Calculated properties

* In7GaSe4S4 [P3m1], +0.75% uniaxial strain along [0001]: rev-vdW-DF2 electron effective mass m* 0.11 m_e
* YbKBr3 [Pm-3m], +1.5% equibiaxial strain in (111): r²SCAN electron effective mass m* 0.39 m_e
* Rb2SeCl6 [Fm-3m]: LDA electron effective mass m* 0.58 m_e
* AgLiC2 [P-6m2], +3% equibiaxial strain in (0001): HSE12 electron effective mass m* 0.37 m_e
* AlNaSiO4 [I-4]: HSE electron effective mass m* 0.49 m_e
* Cd3PbTe4 [R3m], in the PbZn3Te4 lattice: SCAN+rVV10 electron effective mass m* 0.45 m_e
* wolframite indium tantalate, -0.5% equibiaxial strain in (001): r²SCAN electron effective mass m* 1.07 m_e
* titanium orthosilicate (TiSiO4) [Cmmm]: mBJ electron effective mass m* 1.09 m_e
* silicon tetrafluoride (SiF4) [C2/c]: r2SCAN+D3(BJ) electron effective mass m* 0.63 m_e
* W2MoSe6 [P-6m2], +1.5% biaxial strain in the (0001) plane, other dimensions held: SCAN electron effective mass m* 0.68 m_e
* As4Se2S3 [C2/c], uniaxially strained by -3.6% along [100], zero transverse strain: HSE06+D3(BJ) electron effective mass m* 0.51 m_e
* MgSnPb3Te5 [R3m]: r²SCAN electron effective mass m* 0.15 m_e
* AlIn3ScN5 [R3m]: r2SCAN+D3(BJ)-ATM electron effective mass m* 0.16 m_e
* La4SiGeBr4 [P2/m]: rev-vdW-DF2 (remark: doubtful) electron effective mass m* 0.34 m_e
* wurtzite-derived Mg2PN3, -1.2% equibiaxial strain in (100): GGA-PBEsol electron effective mass m* 0.40 m_e
* ZnAs2Te [R3m], +0.5% equibiaxial strain in (0001): rev-vdW-DF2 electron effective mass m* 0.20 m_e
* CS14 [R-3m], P = 1 GPa: HSE06+D3 (remark: doubtful) electron effective mass m* 0.57 m_e
* HfSnK2Se4 [Imma]: rSCAN (remark: doubtful) electron effective mass m* 0.57 m_e
* RbAuTeSe2 [C2/c]: HSE electron effective mass m* 0.27 m_e
* Pb3Cd4S6Se [R3m]: r²SCAN electron effective mass m* 0.74 m_e
* R-niobium pentoxide [C2/m], -1.2% strain applied along the [001] axis: GGA-PBEsol electron effective mass m* 0.54 m_e [experimental value: Nb2O5 (α): electron mass 4 m_e (oxygen-deficient, n-type, Seebeck effect)]
* SnGeSi2O8 [Pm]: LAK electron effective mass m* 0.36 m_e
* Te2Se [P63mc], -1.5% strain applied along the [0001] axis: rev-vdW-DF2 (remark: doubtful: the gap is so narrow that the bands may be inverted) electron effective mass m* 0.08 m_e
* Ag3AsSe3 [R3c], +0.75% equibiaxial strain in (0001): GGA-PBEsol electron effective mass m* 0.39 m_e
* AsOF [P21]: r2SCAN+D3(BJ) electron effective mass m* 1.38 m_e
* RbLiMoO4 [P31c]: GGA-PBEsol (remark: doubtful) electron effective mass m* 4.47 m_e
* PbMg2As2O8 [R-3]: r²SCAN electron effective mass m* 0.66 m_e
* delafossite CuAlO2 [R-3m]: HSE electron effective mass m* 0.68 m_e
* post-aragonite calcium carbonate [Pmmn]: AM05 (remark: doubtful) electron effective mass m* 1.96 m_e
* Al3GaInP5 [R3m], +3.6% biaxial strain in (0001), no Poisson relaxation: SCAN electron effective mass m* 0.16 m_e
* C6H4BBrO2 [C2/c]: r²SCAN (remark: doubtful) electron effective mass m* 1.80 m_e
* indium telluride chloride (InTeCl) [C2/m]: SCAN (remark: doubtful: the cells may differ in a second way, such as a distortion that only some of them made, so their differences needn't come from the stated change) electron effective mass m* 0.47 m_e